Formula, Case, Method, Remark, net Bader charge of the oxygen atom in the ground state [e]
"dried amorphous SiO2 substrate with exposed, strained silicon sites and 1.4 × 10¹⁴ free OH groups per cm²", "O atom (bonded to H and O; donating an H bond to O) of intact adsorbed H2O2, surface concentration Γ = 0.69 nm⁻²", r2SCAN on r2SCAN+rVV10 geometries, "one small patch, and a learned potential made the glass; the surface is metastable, as it has a lower form", -0.59